TaBi3O7 (C222_1) by DFT (r2SCAN) → lattice constant a 7.875 Å, b-axis lattice constant 10.93 Å, unit cell dimension c 7.608 Å